Calculated properties

Within r2SCAN, an ordered alloy with S substituting for 1 of 8 P atoms in InP (space group F-43m) (F-43m In8P7S cell, zero net charge, [111] tensile loading, transverse and shear stresses relaxed) is found to have an In-S bond length (most elongated bond of this type) under a tensile strain of 12.5% of 2.994 Å, an In-S bond length (most elongated bond of this type) under a tensile strain of 13.8% of 3.212 Å, an In-S bond length (most elongated bond of this type) under a tensile strain of 14.4% of 3.314 Å, an In-S bond length (most elongated bond of this type) under a tensile strain of 14.7% of 3.417 Å and an In-S bond length (most elongated bond of this type) under a tensile strain of 15% of 3.710 Å.